Calculated properties

## bare Ru(0001), tetrakis(dimethylamido)hafnium adsorbed on a full inhibitor layer of acetylacetone (enol) (bound by Hacac → C5H7O2* + ½ H2; 2.5 per nm²), 1.57 nm² cell
optB88-vdW//r2SCAN+rVV10 results
remark: not checked against measurements
adsorption energy for molecular (undissociated) adsorption, negative if favorable: -1.17 eV

## amorphous Al2O3 surface with an OH density of 7.2 nm⁻², MoOCl4 adsorbed on a full inhibitor layer of (dimethylamino)trimethylsilane (bound by SiMe3(NMe2) + H* → SiC3H9* + C2H7N; 2.7 per nm²), less one molecule per cell,, supercell area of 1.11 nm²
r2SCAN+rVV10 results
remark: not checked against measurements; one patch of a glass that a learned potential made; the slab has a lower form
adsorption energy for molecular (undissociated) adsorption, negative if favorable: -0.83 eV

## hydroxylated (-111) surface of monoclinic ZrO2, with 4.5 bridging OH groups per nm², HfCl4 adsorbed on a full inhibitor layer of aniline (bound by aniline + OH* → C6H6N* + H2O; 2.3 per nm²), supercell area of 1.33 nm²
ωB97M-V//r2SCAN+rVV10 results
remark: not checked against measurements; includes a rearrangement of the surface
adsorption energy for molecular (undissociated) adsorption, negative if favorable: -2.01 eV

## clean Cu(111), (cyclopentadienyl)tris(dimethylamido)hafnium adsorbed on a full inhibitor layer of pyridine (bound by pyridine → C5H4N* + ½ H2; 4.7 per nm²), supercell area of 1.48 nm²
r2SCAN+rVV10 results
remark: not checked against measurements
adsorption energy for molecular (undissociated) adsorption, negative if favorable: -0.65 eV

## clean TiN(100) surface, tricarbonyl(trimethylenemethane)ruthenium adsorbed on a full inhibitor layer of trichloro(propyl)silane (bound by Si(nPr)Cl3 → SiC3H7Cl2* + Cl*; 1.7 per nm²), supercell area of 1.78 nm²
rev-vdW-DF2//r2SCAN+rVV10 results
remark: not checked against measurements
adsorption energy for molecular (undissociated) adsorption, negative if favorable: -0.89 eV

## AlN(0001) with a mixed 3:1 NH2:NH3 termination, one group on every top Al atom, dimethylbis(methylcyclopentadienyl)hafnium adsorbed, supercell area of 1.00 nm²
rev-vdW-DF2//r2SCAN+rVV10 results
remark: not checked against measurements; the polar slab has an unscreened field
adsorption energy for molecular (undissociated) adsorption, negative if favorable: -0.65 eV

## clean W(110), trichloro(cyclopentadienyl)hafnium adsorbed on a full inhibitor layer of bis(dimethylamino)dimethylsilane (bound by SiMe2(NMe2)2 → SiC4H12N* + C2H6N*; 1.3 per nm²), less one molecule per cell,, supercell area of 1.48 nm²
rev-vdW-DF2//r2SCAN+rVV10 results
remark: not checked against measurements; the inhibitors move aside, over an unknown barrier
adsorption energy for molecular (undissociated) adsorption, negative if favorable: -2.00 eV

## dried amorphous SiO2, with strained, exposed Si and 1.4 free OH per nm², SnCl4 adsorbed, 1.45 nm² cell
HSE06-D3(BJ)//r2SCAN+rVV10 results
remark: not checked against measurements; one patch of a glass that a learned potential made; the slab has a lower form
adsorption energy for molecular (undissociated) adsorption, negative if favorable: -0.97 eV

## bare TiSi2 (C54) (001), MoF6 adsorbed, supercell area of 1.57 nm²
rev-vdW-DF2//r2SCAN+rVV10 results
remark: not checked against measurements; a lower, reacted state exists; includes a rearrangement of the surface; the adsorbed molecule has a nearly broken bond; the slab has a lower form
adsorption energy for molecular (undissociated) adsorption, negative if favorable: -3.72 eV

## amorphous HfO2 surface with an OH density of 6.7 nm⁻², tricarbonyl(trimethylenemethane)ruthenium adsorbed on a full inhibitor layer of acetylacetone (enol) (bound by Hacac + OH* → C5H7O2* + H2O; 3.3 per nm²), supercell area of 1.19 nm²
rev-vdW-DF2//r2SCAN+rVV10 results
remark: not checked against measurements; one patch of a glass that a learned potential made
adsorption energy for molecular (undissociated) adsorption, negative if favorable: -0.47 eV

## amorphous Si3N4 with 4.3×10¹⁴ cm⁻² NH2 and 4.3×10¹⁴ cm⁻² NH, MoCl5 adsorbed on a full inhibitor layer of acetylacetone (enol) (bound by Hacac + NH2* → C5H7O2* + NH3; 3.4 per nm²), less one molecule per cell,, supercell area of 1.16 nm²
HSE06-D3(BJ)//r2SCAN+rVV10 results
remark: not checked against measurements; one patch of a glass that a learned potential made; the slab has a lower form
adsorption energy for molecular (undissociated) adsorption, negative if favorable: -1.41 eV

## clean Mo(110), MoO2Cl2 adsorbed on a full inhibitor layer of bis(dimethylamino)dimethylsilane (bound by SiMe2(NMe2)2 → SiC6H17N2* + ½ H2; 2.0 per nm²), supercell area of 1.54 nm²
optB88-vdW//r2SCAN+rVV10 results
remark: not checked against measurements; the adsorbed precursor is ionized, so this holds only at about one per cell
adsorption energy for molecular (undissociated) adsorption, negative if favorable: -1.39 eV

## amorphous Ta2O5 with 4.7 OH per nm², tetrakis(dimethylamido)hafnium adsorbed on a full inhibitor layer of aniline (bound by aniline + OH* → C6H6N* + H2O; 3.9 per nm²), 1.27 nm² cell
HSE06-D3(BJ)//r2SCAN+rVV10 results
remark: not checked against measurements; one patch of a glass that a learned potential made; the slab has a lower form
adsorption energy for molecular (undissociated) adsorption, negative if favorable: -0.82 eV

## hydroxylated wz-ZnO(0001) slab with a bridging OH surface density of 5.6 nm⁻², butanethiol adsorbed, supercell area of 1.08 nm²
HSE06-D3(BJ)//r2SCAN+rVV10 results
remark: not checked against measurements; includes a rearrangement of the surface; the polar slab has an unscreened field
adsorption energy for molecular (undissociated) adsorption, negative if favorable: -0.90 eV

## 2×1-reconstructed Ge(100) with both atoms of each dimer terminated by one H apiece, PCl3 adsorbed, supercell area of 1.28 nm²
rev-vdW-DF2//r2SCAN+rVV10 results
remark: not checked against measurements
adsorption energy for molecular (undissociated) adsorption, negative if favorable: -0.28 eV

## bare Pt(111), MoO2Cl2 adsorbed on a full inhibitor layer of bis(dimethylamino)dimethylsilane (bound by SiMe2(NMe2)2 → SiC6H17N2* + ½ H2; 1.2 per nm²), less one molecule per cell,, 1.67 nm² cell
r2SCAN+rVV10 results
remark: not checked against measurements
adsorption energy for molecular (undissociated) adsorption, negative if favorable: -1.61 eV